DFT results

Within MACE-MPA-0+D3(BJ) (machine-learned potential), ZrHfO4 (space group C2/m) is found to have a formation energy from the elements of -3.6 eV per atom. In4TeSeS2 (space group P3m1) (biaxially strained by -3% in the (0001) plane) was studied in MACE-MPA-0+D3(BJ) (machine-learned potential), where its E_strain equals 14.20 meV/atom and its mean in-plane stress σ∥ (positive = tensile) equals -2.697 GPa. Within GGA-PBEsol, RuTiSr2O6 (space group I4/m) (remark: doubtful: the run may have ended in a false, metastable or unconverged electronic or spin state) is found to have a net spin moment of 0.0 μB/atom. AlInSb2 (space group P-4m2) (biaxially strained by -2.25% in the (001) plane) was studied in GGA-PBE (remark: without LO-TO splitting), where its highest-frequency Γ mode without LO–TO splitting equals 309 cm⁻¹.